Calculated properties

| compound | case | theory | remark | result |
|---|---|---|---|---|
| the aqueous cleavage of the Ge-O bond of GeCl2(OH)-OGeH3 (a cluster model of GeO2) by acid hydrolysis with H3O⁺ | 3 further explicit waters, etchant at 1 mol/L, associative path | PBE0-D3(BJ)/SMD//B3LYP-D4 | this method missed its lab check | Gibbs energy barrier at 25 °C (largest rise from the reactants or any minimum reached first) 58.3 kJ/mol; log10 of the Eyring rate per bond in s⁻¹ (25 °C, 1 mol/L of etchant) 2.6 |
| the aqueous oxidation of the Si-Si bond of SiH(GeH3)2-SiH3 (a cluster model of SiGe) by HO2⁻ | 3 further explicit waters, etchant at 1 mol/L, an alternative to the lowest path found, multistep oxidation | PBE0-D3(BJ)/SMD//B3LYP-D4 | this method missed its lab check | Gibbs energy barrier at 25 °C (largest rise from the reactants or any minimum reached first) 51.9 kJ/mol |
| the aqueous oxidation of the Si-Si bond of Si(SiH3)3-SiH3 (a cluster model of silicon) by HO2⁻ | 3 further explicit waters, etchant at 1 mol/L, an alternative to the lowest path found, multistep oxidation | PBE0-D3(BJ)/SMD//B3LYP-D4 | this method missed its lab check; a structure keeps a stray imaginary mode | Gibbs energy barrier at 25 °C (largest rise from the reactants or any minimum reached first) 42.6 kJ/mol |
| In(OH)2(H2O)–PH2 + H2O (aqueous In–P cleavage assisted by NH3, InP cluster model) | 3 further explicit waters, etchant at 1 mol/L, hydrolysis | r2SCAN-D4/SMD//B3LYP-D4 | this method missed its lab check; the metal has fewer neighbors than in many solids, so may react far more easily than its film; the metal may hold too few waters; ωB97M-V's barriers on metals are below measured ones | Gibbs energy barrier at 25 °C (largest rise from the reactants or any minimum reached first, even off the path) 88.3 kJ/mol; log10 of the Eyring rate per bond in s⁻¹ (25 °C, 1 mol/L of etchant) -2.7 |